Calculated properties

[rev-vdW-DF2 with spin-orbit coupling] AbA BaB-stacked van der Waals heterostructure of monolayer MoSSe (S-Mo-Se, S side down) on monolayer MoSe2, stacking listed bottom to top, anions in uppercase, layers strained to a common in-plane lattice constant (remark: not checked against measurements): theoretical energy band gap = 0.77 eV
[HSE06] Ga-doped monoclinic Hf0.75Zr0.25O2 (P21/c) with Ga on 6.25% of cation sites and charge-compensating vacancies on 1.56% of O sites, σ = 0, single SQS configuration, Hf23Zr7Ga2O63 (remark: not checked against measurements): theoretical energy band gap (counting any defect levels) = 5.47 eV
[r2SCAN+rVV10] polar orthorhombic (Pca21) Hf0.5Zr0.5O2 with Mo on 12.5% of the cation sites and compensating vacancies on 6.25% of the cation sites, stress-free, one quasi-random Zr14Hf12Mo4O64 cell (remark: not checked against measurements): theoretical energy band gap (counting any defect levels) = 2.10 eV
[LDA] Mg/Sn co-substituted wurtzite AlN with cation-site fractions of 4.17% Mg and 4.17% Sn, σ = 0, single SQS configuration, Al44Mg2Sn2N48 (remark: the same calculation in HSE06 missed its lab check): theoretical energy band gap (counting any defect levels) = 3.43 eV
[r2SCAN+rVV10] 180° wall with an (110) wall plane in the polar o-phase (Pca2_1) of Hf0.5Zr0.5O2, with the tetragonal pattern kept and the polar layers in register, cations ordered in planes that alternate along a (remark: not checked against measurements): theoretical energy band gap (of a single domain, on the supercell's k-mesh) = 4.62 eV, theoretical energy band gap (with the walls, on the supercell's k-mesh) = 4.60 eV, valence-band edge shift with respect to the single domain = 0.04 eV, conduction band edge relative to a single domain's = 0.02 eV
[HSE06 on r2SCAN+rVV10 geometries] antipolar o-ZrO2 (Pbca) containing 3.12% Ga and 3.12% Sc on a cation basis plus compensating V_O on 1.56% of the O sublattice, σ = 0, single SQS configuration, Zr30GaScO63 (remark: not checked against measurements): theoretical energy band gap (counting any defect levels) = 5.24 eV
[DD-PBE0 on r2SCAN+rVV10 geometries] perovskite SrTiO3 with 3 Ba for Sr in 4 formula units, lowest arrangement found, (001) film clamped to the lattice of LaNiO3, space group P4mm (remark: not checked against measurements; for one orientation of the dopants): theoretical energy band gap = 3.56 eV
[r2SCAN] wurtzite ZnO with Cd on 8.33% of the cation sites, stress-free, one quasi-random Zn44Cd4O48 cell (remark: the same calculation in HSE06 missed its lab check): theoretical energy band gap (counting any defect levels) = 1.09 eV